We ran r2SCAN+rVV10 on rhombohedral InLi2RbCl6 (R-3, rhombohedral) and found that its electron effective mass m* is 0.98 m0.
We ran r2SCAN+rVV10 on monoclinic GaInTl2I4 (P2/m, monoclinic) and found that its electron effective mass m* is 0.31 m0.
When cubic cesium manganese fluoride (Pm-3m, cubic) is calculated with r2SCAN+U, the electron effective mass m* is 0.46 m0.
We ran r²SCAN on monoclinic CdPbCaO2Cl2 (Cm, monoclinic) and found that its electron effective mass m* is 1.00 m0.
When triclinic C10H10O2 (P-1, triclinic) is calculated with r2SCAN+rVV10, the electron effective mass m* is 5.30 m0.
When Tl3TbAs2O6 (P-3m1) is calculated with r²SCAN, the electron effective mass m* is 2.60 m0.
We ran r2SCAN+rVV10 on C4H32Ca3O26P2 (P-1) and found that its electron effective mass m* is 4.90 m0.
When Ag2NpI6 (R3) is calculated with r2SCAN+rVV10, the electron effective mass m* is 11.00 m0.
We ran r2SCAN+rVV10 on tetragonal LiFrSe (P4/nmm, tetragonal) and found that its electron effective mass m* is 0.25 m0.
When monoclinic Tc2Ho5O12 (C2/m, monoclinic) is calculated with r²SCAN, the electron effective mass m* is 20.00 m0.
When tetragonal Bi2MgCaCs2 (P-4m2, tetragonal) is calculated with r2SCAN+rVV10, the electron effective mass m* is 0.16 m0.
When CaMo2O5(SeO3)2 (P-1) is calculated with r2SCAN+rVV10, the electron effective mass m* is 7.50 m0.
We ran r²SCAN on monoclinic cesium dititanate (C2/m, monoclinic) and found that its electron effective mass m* is 4.30 m0.
We ran r2SCAN+rVV10 on CsSnH (P21/m) and found that its electron effective mass m* is 0.22 m0.
When trigonal SnCrRbCl6 (P312, trigonal) is calculated with r2SCAN+U+rVV10, the electron effective mass m* is 17.00 m0.
We ran r2SCAN+rVV10 on monoclinic Er2Na3SbTe6 (C2/m, monoclinic) and found that its electron effective mass m* is 0.99 m0.
When triclinic NpLi2NaBr8 (P-1, triclinic) is calculated with r2SCAN+rVV10, the electron effective mass m* is 30.00 m0.
We ran r2SCAN+U+rVV10 on monoclinic In2MnCl2F2 (C2/m, monoclinic) and found that its electron effective mass m* is 0.46 m0.
When Y2CuO4 (I4/mmm) is calculated with r²SCAN, the electron effective mass m* is 0.87 m0.
When orthorhombic TaCu2KS4 (Ama2, orthorhombic) is calculated with r²SCAN, the electron effective mass m* is 2.00 m0.
We ran r²SCAN on TiFeIrAl (F-43m) and found that its electron effective mass m* is 0.89 m0.
We ran r2SCAN+rVV10 on RaCuCmS3 (Cmcm) and found that its electron effective mass m* is 0.59 m0.
We ran r²SCAN on Y(HSO4)3·H2O (P-1) and found that its electron effective mass m* is 6.90 m0.
When monoclinic PaNi2K3O6 (C2/m, monoclinic) is calculated with r2SCAN+U, the electron effective mass m* is 31.00 m0.